{"formula": "BeAl10O16", "sg": "R3m", "case": "temperature: 300, grain: 20", "xc": "HSE06 hybrid DFT", "lattice thermal conductivity along c at 300 K by the Boltzmann equation in HSE06 [W/(m K)]": 9.96}